DFT results

ScZrSi₂ [Amm2]
functional: r2SCAN
plasma frequency: 3.34 eV
rms Fermi velocity: 4.52 ×10⁵ m/s
resistivity times mean free path: 20.3 ×10⁻¹⁶ Ω m²
lowest plasma frequency: 2.47 eV
highest plasma frequency: 4.40 eV
resistivity times mean free path along best axis: 11.6 ×10⁻¹⁶ Ω m²

Ca₂Mg₃Pd [R-3m]
functional: r2SCAN
states at the Fermi level per eV per atom of its element (Ca 3d): 0.64
states at the Fermi level per eV per atom of its element (Pd 4d): 0.14

LaMgPt2Zn2 [P-3m1]
functional: r2SCAN
plasma frequency: 4.79 eV
rms Fermi velocity: 7.55 ×10⁵ m/s
resistivity times mean free path: 16.9 ×10⁻¹⁶ Ω m²
lowest plasma frequency: 3.66 eV
highest plasma frequency: 5.26 eV
resistivity times mean free path along best axis: 14.3 ×10⁻¹⁶ Ω m²

Cs₃ZnF₆ [C2/m]
functional: r2SCAN
states at the Fermi level per eV per atom of its element (Zn 3d): 1.22
states at the Fermi level per eV per atom of its element (F 2p): 0.59

K₂NpI₂Cl₄ [I4/mmm]
functional: r²SCAN+U
electrons per atom (filled shells, K 3p): 6.0
band centre from the valence band top (filled shells, K 3p): -12.72 eV
electrons per atom (filled shells, Np 6d): 2.3
electrons per atom (filled shells, Np 5f): 3.8
band centre from the valence band top (filled shells, Np 5f): -0.79 eV
electrons per atom (filled shells, I 5p): 5.4

Hf₂Ti₃TaN₆ [C2/m]
functional: r2SCAN
quadrupole coupling size (Ta): 43.7 MHz
highest NQR line (Ta): 8.73 MHz

Ag₂SiTe₂Se [Cmc2₁]
functional: r²SCAN+rVV10
field gradient Vzz (Ag): -3.70 ×10²¹ V/m²
field gradient's asymmetry (Ag): 0.73
field gradient Vzz (Si): -3.31 ×10²¹ V/m²
field gradient's asymmetry (Si): 0.79
field gradient Vzz (Te): 44.0 ×10²¹ V/m²
field gradient's asymmetry (Te): 0.07

Na₂CaPbO₄ [P2/m]
functional: r2SCAN
electron density of states mass: 0.35 m_e
effective density of conduction states at 300 K: 5.2e+18 per cm³
distance to the next conduction band: 4.34 eV
hole mass: 3.6 m_e
hole density of states mass: 8.4 m_e
effective density of valence states at 300 K: 6.1e+20 per cm³

Sc₄C₂P [Cmcm]
functional: r2SCAN
remark: metallic, and in good metals electrons carry most of the heat
bulk over shear modulus: 1.49
longitudinal sound speed: 8.20 km/s
transverse sound speed: 4.88 km/s
mean sound speed: 5.41 km/s
Debye temperature: 643 K
minimum lattice thermal conductivity: 1.6 W/(m K)

Sc₂Pt₄AlSi [Amm2]
functional: r2SCAN
shear modulus: 67.7 GPa
Young's modulus: 180 GPa
Poisson ratio: 0.33
density: 11.9 g/cm³
hydrostatic bulk modulus: 174 GPa
universal anisotropy index: 1.6

Sc₂MgAl [P4/mmm]
functional: r2SCAN
quadrupole coupling size (Mg): 2.87 MHz
highest NQR line (Mg): 0.861 MHz
field gradient Vzz (Al): 0.78 ×10²¹ V/m²
field gradient's asymmetry (Al): 0.00
quadrupole coupling size (Al): 2.75 MHz
highest NQR line (Al): 0.825 MHz

Hf₂TiIr₃ [Immm]
functional: r2SCAN
bulk modulus: 223 GPa

Sc2Ir5Ge [Pbam]
functional: r2SCAN
permittivity at 633 nm (ε1): 13
permittivity at 633 nm (ε2): 23

tellurium dioxide [C2/c]
functional: r²SCAN+rVV10
electron density of states mass: 1.0 m_e
effective density of conduction states at 300 K: 2.6e+19 per cm³
distance to the next conduction band: 0.09 eV
hole mass: 1.1 m_e
hole density of states mass: 1.3 m_e
effective density of valence states at 300 K: 3.8e+19 per cm³

C₁₆H₁₂BrNO [P-1]
functional: r²SCAN+rVV10
electron density of states mass: 4.5 m_e
effective density of conduction states at 300 K: 2.4e+20 per cm³
distance to the next conduction band: 0.12 eV
hole mass: 7.6 m_e
hole density of states mass: 4.8 m_e
effective density of valence states at 300 K: 2.7e+20 per cm³

Li₅Co₃O₈ [C2/m]
functional: r²SCAN+U
nearest neighbours (Co–O): 1.85 Å
nearest neighbours (Li–O): 1.98 Å

SrAu₅Si₂Bi [P4/mmm]
functional: r2SCAN
plasma frequency: 4.74 eV
rms Fermi velocity: 7.75 ×10⁵ m/s
resistivity times mean free path: 17.5 ×10⁻¹⁶ Ω m²
lowest plasma frequency: 3.94 eV
highest plasma frequency: 5.10 eV
resistivity times mean free path along best axis: 15.2 ×10⁻¹⁶ Ω m²

Ni₂GaGe₃ [C222₁]
functional: r2SCAN
shear modulus: 71.2 GPa
Young's modulus: 180 GPa
Poisson ratio: 0.26
density: 7.73 g/cm³
hydrostatic bulk modulus: 127 GPa
universal anisotropy index: 0.05

BiMnSn₂Se₅ [Cmc2₁]
functional: r²SCAN+rVV10
site moments (Mn): 3.90 μB

C₄₀H₂₈MnN₂O₆ [P-1]
functional: r²SCAN+rVV10
magnetic moment: 0.06 μB per atom

MnPd9Al2 [P4/mmm]
functional: r2SCAN
states at the Fermi level per eV per atom of its element (Mn 3d): 0.29
states at the Fermi level per eV per atom of its element (Pd 4d): 0.81
states at the Fermi level per eV per atom of its element (Al 3p): 0.14

Mg₄Pd₂Au₃ [C2/m]
functional: r2SCAN
elastic constant (C11): 148 GPa
elastic constant (C12): 96.0 GPa
elastic constant (C13): 70.9 GPa
elastic constant (C22): 142 GPa
elastic constant (C23): 84.6 GPa
elastic constant (C33): 162 GPa

CaMgPtGa [C2/m]
functional: r2SCAN
absorption of a small sphere in water (400 to 700 nm): 25 μm²/μm³
absorption of a small sphere in water (700 to 1350 nm): 5.2 μm²/μm³

K₃Er₂YSe₆ [C2/m]
functional: r²SCAN+rVV10
distance to the next valence band: 0.00 eV

VOCl₃ [Pnma]
functional: r²SCAN+rVV10
quadrupole coupling size (O): 0.904 MHz
highest NQR line (O): 0.271 MHz

CaPdAu [Imma]
functional: r2SCAN
volume: 19.9 Å³ per atom

C₆H₅Cl₂NaO₄S [P2₁/c]
functional: r²SCAN+rVV10
field gradient Vzz (Na): 0.82 ×10²¹ V/m²
field gradient's asymmetry (Na): 0.68
quadrupole coupling size (Na): 2.05 MHz
highest NQR line (Na): 1.10 MHz
field gradient Vzz (S): -0.78 ×10²¹ V/m²
field gradient's asymmetry (S): 0.31

Rb5Co2O4 [P-1]
functional: r2SCAN
energy above hull: 4 meV/atom
cohesive energy: 3.47 eV/atom
density: 4.01 g/cm³

MgNi₄Si₂ [I4/mcm]
functional: r2SCAN
permittivity at 633 nm (ε1): -5.9
permittivity at 633 nm (ε2): 14

Nb₃V₃Sb₂ [R32]
functional: r2SCAN
states at the Fermi level: 0.42 per eV per atom

Tb₂CuGe₆ [Amm2]
functional: r2SCAN
interband ε2 (3 eV): 16
interband ε2 (5 eV): 8.6

NbFeIrPt [I-4m2]
functional: r2SCAN
formation energy: -0.54 eV per atom